Calculated properties

crystal  system  theory  ΔE_pot at 92.17 fs [eV]
reconstructed m-HfO2(001) (initially bare) with 2.8 O→S substitutions per nm²  recoil ejection of S from the surface, outermost S atom with 2 S-Hf bonds to the surface, 8.662 eV recoil along the outward surface normal, 1.06 nm² cell, 0 K, single trajectory  r2SCAN molecular dynamics  7.76